First-principles data

[RPBE] V at the Cu Σ11 (113) symmetric tilt GB with [11̄0] tilt axis (fcc), one solute per 0.85 nm² of boundary area (remark: the same calculation in r2SCAN missed its lab check): min E_seg vs. substitutional solute in bulk Cu (E_seg < 0: segregation favored) = -0.07 eV